Relaxed structures from a DFT study of RhCl3 adsorbed on Rh(111) precovered with 9.9 CO per nm²

They can include metastable forms and reference structures, such as a clean host or a free molecule. Learned potentials proposed many of the starting structures, and made any amorphous part.

A slab (C10Cl3O10Rh65), relaxed in rev-vdW-DF2 with the first 32 atoms held:
88
Lattice="10.7803 0 0 -5.3901 9.336 0 0 0 25" pbc="T T F"
Rh 0 1.556 6
Rh 2.695 1.556 6
Rh 5.39 1.556 6
Rh 8.085 1.556 6
Rh -1.347 3.89 6
Rh 1.347 3.89 6
Rh 4.043 3.89 6
Rh 6.738 3.89 6
Rh -2.695 6.224 6
Rh 0 6.224 6
Rh 2.695 6.224 6
Rh 5.39 6.224 6
Rh -4.043 8.558 6
Rh -1.348 8.558 6
Rh 1.348 8.558 6
Rh 4.043 8.558 6
Rh 1.347 0.778 8.2
Rh 4.043 0.778 8.2
Rh 6.738 0.778 8.2
Rh 9.433 0.778 8.2
Rh 0 3.112 8.2
Rh 2.695 3.112 8.2
Rh 5.39 3.112 8.2
Rh 8.085 3.112 8.2
Rh -1.347 5.446 8.2
Rh 1.347 5.446 8.2
Rh 4.043 5.446 8.2
Rh 6.738 5.446 8.2
Rh -2.695 7.78 8.2
Rh 0 7.78 8.2
Rh 2.695 7.78 8.2
Rh 5.39 7.78 8.2
Rh -0.007 0.012 10.364
Rh 1.371 2.35 10.386
Rh 4.048 2.329 10.384
Rh 6.735 2.331 10.356
Rh 9.429 2.332 10.354
Rh 0.018 4.662 10.362
Rh 2.702 4.674 10.396
Rh 5.381 4.668 10.361
Rh 8.076 4.667 10.36
Rh -1.347 7 10.367
Rh 1.344 7.006 10.362
Rh 4.031 7.008 10.361
Rh 6.728 7.007 10.388
Rh -2.709 9.328 10.391
Rh 0.01 9.332 10.363
Rh 2.705 9.328 10.38
Rh 0.038 1.58 12.586
Rh 2.703 1.559 12.589
Rh 5.392 1.556 12.643
Rh -1.337 3.901 12.589
Rh 1.383 3.88 12.612
Rh 6.707 3.914 12.616
Rh -0.011 6.178 12.625
Rh -4.086 8.593 12.629
Rh -1.371 8.559 12.622
Rh 4.064 8.564 12.64
Rh 8.077 1.561 12.674
Rh 4.012 3.858 12.702
Rh -2.722 6.238 12.724
Rh 2.676 6.21 12.663
Rh 5.353 6.216 12.659
Rh 1.334 8.532 12.684
C -1.345 2.389 13.926
C 6.662 2.486 14.07
C -1.228 5.209 14.107
C 6.666 5.439 14.108
C 1.219 6.809 14.094
C -0.071 9.333 14.052
C 2.721 9.262 14.063
C 3.999 6.497 14.151
C -2.305 7.677 14.154
C 4.168 3.801 14.561
Cl -5.051 8.831 14.875
Cl 2.904 1.294 14.966
Cl 1.312 3.928 15.035
Rh 0.736 1.733 15.112
O 5.348 0.009 15.229
O -1.25 2.326 15.152
O 6.71 2.473 15.244
O 2.768 9.244 15.237
O -1.28 5.215 15.276
O 6.658 5.427 15.283
O 3.984 6.58 15.319
O 1.197 6.837 15.268
O -2.343 7.689 15.321
O 4.361 3.843 15.689

A slab (C10Cl3O10Rh65), relaxed in rev-vdW-DF2 with the first 32 atoms held:
88
Lattice="10.7803 0 0 -5.3901 9.336 0 0 0 25" pbc="T T F"
Rh 0 1.556 6
Rh 2.695 1.556 6
Rh 5.39 1.556 6
Rh 8.085 1.556 6
Rh -1.347 3.89 6
Rh 1.347 3.89 6
Rh 4.043 3.89 6
Rh 6.738 3.89 6
Rh -2.695 6.224 6
Rh 0 6.224 6
Rh 2.695 6.224 6
Rh 5.39 6.224 6
Rh -4.043 8.558 6
Rh -1.348 8.558 6
Rh 1.348 8.558 6
Rh 4.043 8.558 6
Rh 1.347 0.778 8.2
Rh 4.043 0.778 8.2
Rh 6.738 0.778 8.2
Rh 9.433 0.778 8.2
Rh 0 3.112 8.2
Rh 2.695 3.112 8.2
Rh 5.39 3.112 8.2
Rh 8.085 3.112 8.2
Rh -1.347 5.446 8.2
Rh 1.347 5.446 8.2
Rh 4.043 5.446 8.2
Rh 6.738 5.446 8.2
Rh -2.695 7.78 8.2
Rh 0 7.78 8.2
Rh 2.695 7.78 8.2
Rh 5.39 7.78 8.2
Rh 2.684 9.333 10.346
Rh 2.686 0.004 10.412
Rh -1.342 2.338 10.379
Rh 1.361 2.348 10.379
Rh 4.033 2.333 10.361
Rh 6.724 2.342 10.35
Rh -2.672 4.66 10.396
Rh 0.005 4.69 10.376
Rh 2.676 4.67 10.385
Rh 5.39 4.671 10.354
Rh -4.03 7 10.396
Rh -1.35 7.012 10.39
Rh 1.353 7.003 10.359
Rh 4.054 6.987 10.365
Rh -0.004 9.334 10.36
Rh 5.392 9.325 10.374
Rh 0.032 1.506 12.593
Rh 2.693 1.55 12.582
Rh 1.344 3.905 12.64
Rh 4.068 3.888 12.599
Rh 6.744 3.884 12.623
Rh 5.438 6.231 12.648
Rh 0.017 6.258 12.613
Rh 2.719 6.266 12.638
Rh -4.033 8.543 12.614
Rh 1.314 8.59 12.568
Rh 4.035 8.568 12.647
Rh 5.391 1.56 12.652
Rh 8.079 1.569 12.665
Rh -1.33 3.889 12.665
Rh -2.674 6.229 12.693
Rh -1.37 8.583 12.706
C 9.377 0.791 13.96
C 2.857 4.742 14.025
C 6.559 0.58 14.079
C 5.244 3.082 14.067
C 7.999 3.208 14.061
C 3.201 7.532 14.153
C 0.426 6.49 14.413
C 5.518 5.944 14.485
C -2.456 6.058 14.518
C -1.321 8.663 14.558
Cl 0.105 3.651 14.82
Cl 2.772 1.851 14.956
Rh 0.596 1.437 15.142
Cl -4.286 8.557 15.053
O 9.406 0.872 15.189
O 5.284 3.076 15.242
O 7.997 3.21 15.239
O 2.842 4.751 15.204
O 6.628 0.557 15.252
O 3.167 7.576 15.321
O 0.627 6.595 15.54
O 5.534 5.751 15.616
O -2.306 5.944 15.654
O -1.225 8.649 15.702

A slab (C10Cl3O10Rh65), relaxed in rev-vdW-DF2 with the first 32 atoms held:
88
Lattice="10.7803 0 0 -5.3901 9.336 0 0 0 25" pbc="T T F"
Rh 0 1.556 6
Rh 2.695 1.556 6
Rh 5.39 1.556 6
Rh 8.085 1.556 6
Rh -1.347 3.89 6
Rh 1.347 3.89 6
Rh 4.043 3.89 6
Rh 6.738 3.89 6
Rh -2.695 6.224 6
Rh 0 6.224 6
Rh 2.695 6.224 6
Rh 5.39 6.224 6
Rh -4.043 8.558 6
Rh -1.348 8.558 6
Rh 1.348 8.558 6
Rh 4.043 8.558 6
Rh 1.347 0.778 8.2
Rh 4.043 0.778 8.2
Rh 6.738 0.778 8.2
Rh 9.433 0.778 8.2
Rh 0 3.112 8.2
Rh 2.695 3.112 8.2
Rh 5.39 3.112 8.2
Rh 8.085 3.112 8.2
Rh -1.347 5.446 8.2
Rh 1.347 5.446 8.2
Rh 4.043 5.446 8.2
Rh 6.738 5.446 8.2
Rh -2.695 7.78 8.2
Rh 0 7.78 8.2
Rh 2.695 7.78 8.2
Rh 5.39 7.78 8.2
Rh 6.734 2.336 10.348
Rh 5.381 4.664 10.346
Rh -0.001 0.014 10.362
Rh -1.35 2.337 10.359
Rh 4.042 2.329 10.382
Rh 1.367 2.355 10.384
Rh 0.009 4.676 10.395
Rh 2.694 4.671 10.404
Rh 8.086 4.664 10.365
Rh -4.035 6.998 10.369
Rh -1.344 6.993 10.379
Rh 1.357 7 10.385
Rh 4.038 7.011 10.358
Rh -2.704 9.325 10.394
Rh 0.007 9.334 10.357
Rh 2.707 9.331 10.374
Rh 5.397 6.215 12.53
Rh 0.048 1.575 12.58
Rh 2.706 1.55 12.584
Rh 5.387 1.567 12.629
Rh -1.334 3.891 12.629
Rh 1.372 3.894 12.617
Rh 6.699 3.912 12.606
Rh -1.36 8.545 12.636
Rh -4.072 8.574 12.613
Rh 1.348 8.553 12.633
Rh 4.071 8.56 12.632
Rh 8.065 1.557 12.654
Rh 4.019 3.868 12.709
Rh 0.059 6.208 12.68
Rh 2.746 6.218 12.668
Rh -2.692 6.203 12.802
C 9.424 2.299 13.915
C 5.32 0.04 14.03
C 2.667 9.187 14.038
C 6.669 2.508 14.06
C 6.424 5.582 14.099
C -1.738 4.952 14.224
C -2.28 7.642 14.188
C 3.266 6.376 14.444
C 0.467 6.607 14.453
C 4.149 3.77 14.559
Cl 5.646 8.703 14.823
Cl 2.853 1.241 14.954
Rh 0.675 1.623 15.116
O 9.484 2.197 15.143
Cl 1.191 3.846 15.05
O 5.358 0.071 15.208
O 6.722 2.514 15.235
O 2.696 9.178 15.216
O 6.353 5.588 15.272
O -1.732 4.939 15.39
O -2.323 7.677 15.355
O 3.522 6.482 15.56
O 0.607 6.79 15.579
O 4.297 3.764 15.696

A slab (C10Cl3O10Rh65), relaxed in rev-vdW-DF2 with the first 32 atoms held:
88
Lattice="10.7803 0 0 -5.3901 9.336 0 0 0 25" pbc="T T F"
Rh 0 1.556 6
Rh 2.695 1.556 6
Rh 5.39 1.556 6
Rh 8.085 1.556 6
Rh -1.347 3.89 6
Rh 1.347 3.89 6
Rh 4.043 3.89 6
Rh 6.738 3.89 6
Rh -2.695 6.224 6
Rh 0 6.224 6
Rh 2.695 6.224 6
Rh 5.39 6.224 6
Rh -4.043 8.558 6
Rh -1.348 8.558 6
Rh 1.348 8.558 6
Rh 4.043 8.558 6
Rh 1.347 0.778 8.2
Rh 4.043 0.778 8.2
Rh 6.738 0.778 8.2
Rh 9.433 0.778 8.2
Rh 0 3.112 8.2
Rh 2.695 3.112 8.2
Rh 5.39 3.112 8.2
Rh 8.085 3.112 8.2
Rh -1.347 5.446 8.2
Rh 1.347 5.446 8.2
Rh 4.043 5.446 8.2
Rh 6.738 5.446 8.2
Rh -2.695 7.78 8.2
Rh 0 7.78 8.2
Rh 2.695 7.78 8.2
Rh 5.39 7.78 8.2
Rh 2.691 0.008 10.355
Rh 5.384 0.018 10.387
Rh 10.769 0.012 10.369
Rh 1.33 2.336 10.369
Rh 4.046 2.343 10.374
Rh 6.724 2.335 10.389
Rh 9.422 2.33 10.397
Rh -0.012 4.675 10.361
Rh 2.691 4.674 10.378
Rh 5.382 4.676 10.357
Rh 8.08 4.667 10.382
Rh -1.361 6.996 10.36
Rh 1.346 7 10.375
Rh 4.04 6.998 10.369
Rh 6.74 6.995 10.365
Rh 2.671 9.323 10.386
Rh 2.687 1.555 12.595
Rh 5.352 1.564 12.603
Rh 4.034 3.903 12.649
Rh 6.742 3.887 12.631
Rh -0.011 6.212 12.56
Rh 5.4 6.236 12.618
Rh -4.046 8.548 12.609
Rh 1.275 8.532 12.6
Rh 4.052 8.549 12.615
Rh -1.359 8.562 12.575
Rh 8.071 1.529 12.731
Rh 0.023 1.564 12.688
Rh -1.369 3.891 12.701
Rh 1.345 3.889 12.654
Rh -2.668 6.235 12.674
Rh 2.677 6.258 12.652
C 0.006 4.738 14.049
C -2.727 9.327 13.998
C 8.845 0.236 14.133
C 8.081 3.106 14.055
C 2.674 3.534 14.133
C 5.486 4.755 14.069
C 5.604 7.697 14.086
C 0.277 1.765 14.518
C -2.551 6.273 14.526
C 2.84 6.369 14.501
Cl 4.975 1.869 14.912
Cl 0.621 8.294 14.899
O 5.497 4.789 15.245
O 0.036 4.865 15.224
O -2.673 9.3 15.178
O 8.915 0.167 15.348
Rh 6.986 1.015 15.251
O 7.965 2.96 15.268
O 2.668 3.482 15.305
O 5.59 7.723 15.26
O 2.983 6.401 15.638
O 0.397 1.869 15.653
O -2.489 6.285 15.67
Cl 6.724 0.954 17.522

A slab (C10Cl3O10Rh65), relaxed in rev-vdW-DF2 with the first 32 atoms held:
88
Lattice="10.7803 0 0 -5.3901 9.336 0 0 0 25" pbc="T T F"
Rh 0 1.556 6
Rh 2.695 1.556 6
Rh 5.39 1.556 6
Rh 8.085 1.556 6
Rh -1.347 3.89 6
Rh 1.347 3.89 6
Rh 4.043 3.89 6
Rh 6.738 3.89 6
Rh -2.695 6.224 6
Rh 0 6.224 6
Rh 2.695 6.224 6
Rh 5.39 6.224 6
Rh -4.043 8.558 6
Rh -1.348 8.558 6
Rh 1.348 8.558 6
Rh 4.043 8.558 6
Rh 1.347 0.778 8.2
Rh 4.043 0.778 8.2
Rh 6.738 0.778 8.2
Rh 9.433 0.778 8.2
Rh 0 3.112 8.2
Rh 2.695 3.112 8.2
Rh 5.39 3.112 8.2
Rh 8.085 3.112 8.2
Rh -1.347 5.446 8.2
Rh 1.347 5.446 8.2
Rh 4.043 5.446 8.2
Rh 6.738 5.446 8.2
Rh -2.695 7.78 8.2
Rh 0 7.78 8.2
Rh 2.695 7.78 8.2
Rh 5.39 7.78 8.2
Rh 2.682 0.02 10.38
Rh 5.39 0.01 10.388
Rh 8.081 0.002 10.361
Rh 10.773 0.004 10.375
Rh 1.336 2.337 10.374
Rh 4.049 2.327 10.378
Rh 6.727 2.326 10.385
Rh 9.433 2.329 10.374
Rh -2.697 4.676 10.367
Rh -0.007 4.67 10.36
Rh 2.68 4.685 10.366
Rh 5.364 4.666 10.373
Rh -4.037 6.997 10.367
Rh -1.355 7.003 10.371
Rh 1.348 7.007 10.372
Rh 4.037 7.005 10.377
Rh 2.705 1.528 12.616
Rh 5.389 1.566 12.622
Rh 8.092 1.557 12.639
Rh -1.343 3.88 12.633
Rh 1.342 3.893 12.581
Rh 4.045 3.896 12.601
Rh 6.771 3.875 12.62
Rh 0.007 6.229 12.629
Rh 5.404 6.238 12.64
Rh -4.052 8.539 12.632
Rh -1.33 8.543 12.642
Rh 1.346 8.558 12.64
Rh 4.053 8.553 12.631
Rh 0.019 1.554 12.662
Rh -2.686 6.22 12.66
Rh 2.694 6.221 12.655
C 5.427 4.655 13.93
C -0.051 4.696 14.043
C -2.694 9.213 14.046
C 8.105 0.001 14.065
C 8.106 3.108 14.091
C -0.02 7.77 14.092
C 5.379 7.755 14.098
C 0.024 1.554 14.515
C -2.711 6.197 14.516
C 2.686 6.245 14.503
Cl 2.756 3.139 14.602
Cl 5.455 1.486 14.996
O 5.348 4.578 15.155
O 0.016 4.663 15.221
O -2.722 9.27 15.224
O 2.734 9.317 15.244
O 8.111 3.124 15.268
O -0.008 7.743 15.269
O 5.375 7.763 15.275
O 0.031 1.553 15.662
O -2.727 6.181 15.661
O 2.697 6.246 15.652
Rh 4.42 3.062 16.234
Cl 3.551 1.803 17.823

A slab (C10Cl3O10Rh65, net moment 0.3 μB), relaxed in rev-vdW-DF2 with the first 32 atoms held:
88
Lattice="10.7803 0 0 -5.3901 9.336 0 0 0 25" pbc="T T F"
Rh 0 1.556 6
Rh 2.695 1.556 6
Rh 5.39 1.556 6
Rh 8.085 1.556 6
Rh -1.347 3.89 6
Rh 1.347 3.89 6
Rh 4.043 3.89 6
Rh 6.738 3.89 6
Rh -2.695 6.224 6
Rh 0 6.224 6
Rh 2.695 6.224 6
Rh 5.39 6.224 6
Rh -4.043 8.558 6
Rh -1.348 8.558 6
Rh 1.348 8.558 6
Rh 4.043 8.558 6
Rh 1.347 0.778 8.2
Rh 4.043 0.778 8.2
Rh 6.738 0.778 8.2
Rh 9.433 0.778 8.2
Rh 0 3.112 8.2
Rh 2.695 3.112 8.2
Rh 5.39 3.112 8.2
Rh 8.085 3.112 8.2
Rh -1.347 5.446 8.2
Rh 1.347 5.446 8.2
Rh 4.043 5.446 8.2
Rh 6.738 5.446 8.2
Rh -2.695 7.78 8.2
Rh 0 7.78 8.2
Rh 2.695 7.78 8.2
Rh 5.39 7.78 8.2
Rh 2.691 0.004 10.375
Rh 5.392 0.005 10.378
Rh 8.084 0.005 10.363
Rh 10.768 0.006 10.364
Rh 1.348 2.329 10.382
Rh 4.037 2.338 10.364
Rh 6.728 2.338 10.354
Rh 9.43 2.332 10.366
Rh -0.012 4.672 10.372
Rh 2.684 4.673 10.367
Rh 5.395 4.68 10.383
Rh 8.081 4.664 10.376
Rh -1.355 7.007 10.363
Rh 1.343 7.007 10.358
Rh 4.049 7.011 10.377
Rh 6.726 6.999 10.383
Rh 8.05 1.547 12.563
Rh 5.369 1.599 12.583
Rh 1.326 3.903 12.587
Rh 4.019 3.902 12.595
Rh -2.695 6.231 12.646
Rh 2.693 6.223 12.591
Rh 0.017 6.263 12.575
Rh -4.038 8.565 12.625
Rh -1.371 8.574 12.596
Rh 0.007 1.579 12.675
Rh 2.716 1.568 12.679
Rh -1.341 3.909 12.699
Rh 6.732 3.893 12.682
Rh 5.349 6.235 12.667
Rh 1.332 8.563 12.703
Rh 4.033 8.572 12.691
C 8.016 0.108 14.004
C 2.626 4.689 13.985
C -5.298 9.299 14.012
C 5.832 2.821 14.143
C -2.659 4.766 14.114
C -2.645 7.757 14.075
C -0.662 2.728 14.151
C 0.53 7.401 14.166
C 2.86 1.566 14.529
C 5.307 6.176 14.524
O 8.045 0.272 15.205
O 2.612 4.689 15.168
O -2.6 7.818 15.249
O -5.287 9.261 15.228
O -0.785 2.638 15.338
O 5.748 2.775 15.31
O -2.688 4.783 15.289
O 0.479 7.329 15.331
O 2.947 1.566 15.672
O 5.309 6.125 15.668
Rh 9.571 0.881 16.638
Cl 3.815 8.315 17.727
Cl 8.08 2.036 17.8
Cl 0.492 1.462 17.94
